{"compound": "Pb₂CaS₃", "space_group": "No. 71", "method": "hybrid DFT (HSE06)", "theoretical band gap [eV]": 1.7}
{"compound": "Ga₆Cu₆Mg", "space_group": "No. 71", "method": "DFT (r2SCAN)", "average Mg Bader charge [e]": 1.63, "average Cu Bader charge [e]": -0.25, "average Ga Bader charge [e]": -0.02}
{"compound": "Bi₂La₂Ba₂P", "space_group": "No. 139", "method": "r2SCAN+rVV10", "free-carrier plasma energy without interband screening [eV]": 2.00, "unscreened plasma energy (minimum over polarisation directions) [eV]": 1.13, "energy of the lowest plasmon mode [eV]": 9.93, "opaque-surface solar absorptance α_sol [%]": 65, "fraction of daylight transmitted by a 10-nm-thick film [%]": 36, "width of the photon-energy range with hyperbolic dispersion [eV]": 0.00}
{"compound": "PdFe₃Cu₂O₈", "space_group": "No. 166", "method": "r2SCAN+U", "shear modulus [GPa]": 59.0, "elastic modulus [GPa]": 159, "ν": 0.35, "volumetric mass density [g cm⁻³]": 5.80, "bulk modulus −V(∂P/∂V) [GPa]": 173, "universal anisotropy index A^U": 0.20}
{"compound": "TlLiFr₂F₆", "space_group": "No. 225", "method": "DFT (r2SCAN)", "zz component of the Fr electric-field-gradient tensor in its principal axis system [×10²¹ V/m²]": 0.00, "zz component of the Li electric-field-gradient tensor in its principal axis system [×10²¹ V/m²]": 0.00, "zz component of the Tl electric-field-gradient tensor in its principal axis system [×10²¹ V/m²]": 0.00, "zz component of the F electric-field-gradient tensor in its principal axis system [×10²¹ V/m²]": 11.2, "asymmetry parameter η of the F EFG tensor": 0.00}
{"compound": "Ga₄Pt₂Zr₃", "space_group": "No. 12", "method": "DFT (r2SCAN)", "mean imaginary dielectric constant ε₂ due to interband transitions at wavelengths of 800 to 2500 nm": 34}
{"compound": "Ga₃Pt₄TiY₂", "space_group": "No. 115", "method": "DFT (r2SCAN)", "gallium 4s occupation number per atom": 1.2, "occupied Ga 4s band center relative to the Fermi level [eV]": -7.26, "gallium 4p occupation number per atom": 2.4, "occupied Ga 4p band center relative to the Fermi level [eV]": -3.47}
{"compound": "In₃W₂Sc₄C₃", "space_group": "No. 15", "method": "DFT (r2SCAN)", "single-crystal elastic constant C11 [GPa]": 252, "single-crystal elastic constant C12 [GPa]": 64.5, "single-crystal elastic constant C13 [GPa]": 70.4, "single-crystal elastic constant C22 [GPa]": 246, "single-crystal elastic constant C23 [GPa]": 71.7, "single-crystal elastic constant C33 [GPa]": 224}